First-principles data

Within GGA-PBEsol, Ga$_3$AlP$_2$As$_2$ [Fmm2] (+1.8% shear strain between [010] and [001]) (remark: doubtful) is found to have a static dielectric constant of 13.2.

Within r²SCAN, Pd$_2$P$_4$SO$_{11}$ [P2] is found to have a static dielectric constant of 5.1.